Simulation summary

| Formula | Case | Theory | Remark | r(B-Cl) [Å] | Boron–silicon bond distance to the surface [Å] | Height along the surface normal, measured from the adsorbate-free slab's topmost heavy atom [Å] |
|---|---|---|---|---|---|---|
| H–Si(100)(2×1) with one Si–H bond per dimer atom | B atom (in BCl2; bonded to 2 Cl, and to Si of the surface) of the adsorbed product of the step Si-H* + BCl3 → Si-BCl2* + HCl, θ = 0.85 nm⁻² | r2SCAN+rVV10 | the product may have lower forms | 1.75 | 2.00 | 1.9 |